| compound | space group | case | theory | result |
|---|---|---|---|---|
| InPtNd | P6̄2m, no. 189 | - | PBEsol | cell parameter a 7.557 Å; mass density 11.32 g/cm³; mean nearest-neighbour distance 2.890 Å; shortest interatomic contact 2.778 Å |
| Fe₃Al (triiron aluminide) | Fm3̄m, no. 225 | Ag_{Fe} defect (next to 8 Fe), substitution level 1/24 | r²SCAN | cell parameter a 5.821 Å; average distance from the dopant site to its 8 nearest neighbors 2.568 Å; relative variation of the volume per atom 1.839 % |
| Bi₂NiZr₄ | I4/mcm, no. 140 | - | r²SCAN | cell parameter a 11.22 Å; c lattice constant 5.139 Å; mass density 8.642 g/cm³; mean nearest-neighbour distance 2.813 Å; shortest interatomic contact 2.570 Å |
| AuGaSe2 | P42/m | P substituting for Se, 1 in 16 | HSE06 | cell parameter a 6.562 Å; c lattice constant 6.435 Å; average distance from the dopant site to its 3 nearest neighbors 2.317 Å; relative variation of the volume per atom 1.404 % |